Hf3ZrTi2N6 [P-6m2] by GGA-PBEsol => average volume per atom 10.8 Å³ per atom